{"compound": "MnTeBr6", "space_group": "R3, rhombohedral", "system": "anion: Br", "method": "r2SCAN+U+rVV10", "energy change on hydrolysis to give HBr [eV per H₂O]": 0.47}